HISS predicts that substitutional W on the Hf site near the interface of amorphous HfO2 on monolayer WSe2 (3.4 Å from interface 1 in a-HfO2, coordinated by 6 O) (remark: one site in one model; shallow levels aren't counted) has a charge state of lowest formation energy for E_F at the WSe2 monolayer VBM of 2 e and a stable defect charge at E_C − E_F = 0 in 1L WSe2 of 0.00 e.

TASK predicts that H_i near the h-BN/1L-WSe2 interface (3.3 Å into the h-BN from interface 2, bonded to 1 N at charge +1, bonded to 2 B at charge -1) (remark: one site in one model; shallow levels aren't counted; includes a wider rearrangement of the stack) has a charge state of lowest formation energy for E_F at the WSe2 monolayer VBM of 1 e and a stable defect charge at E_C − E_F = 0 in 1L WSe2 of -1 e.